Formula  Symmetry  Case  Method  Remark  Result  measured
CaCu₃Zn₂  Cmmm, #65  -  PET-MAD-S 1.6 (machine-learned potential)  -  energy of formation -0.2 eV/atom  -
FeSi-type CoSi  -  (001) face, 11.0 Å film  GGA-PBEsol  -  work function 4.6 eV  CoSi (P213): work function = 4.87 eV (polycrystal)
InSb  -  (110) slab, about 12 Å thick, with P for the outermost Sb  HSE06@PBE  -  theoretical smallest direct gap 0.552 eV  -
HfS₄Zr  P3̄m1, #164  As_S (next to 3 Hf), under +1.5% of biaxial strain in the (0001) plane, 1 in 16  GGA-PBE  doubtful  net spin moment of the cell 0.302 μB; largest spin moment on one atom 0.162 μB  -
Ba₂K₅Sb₃  -  (100) slab, about 9 Å thick (on the ordered crystal's own axes)  DFT-LDA  -  work function 1.9 eV  -
Co₂Fe₃MnNi₁₀  Pmm2, #25  close pair  GGA-PBEsol  -  shortest distance between the two Co atoms 2.479 Å  -
PdNiGeSi  P21/m  (010) surface, 3.4 Å film  GGA-PBEsol  -  work function 4.6 eV  -
N₂NbTa  Imm2, #44  (100) face, 5.9 Å film  GGA-PBE  -  density of states within about 0.2 eV of the Fermi level 0.538 states/eV per atom  -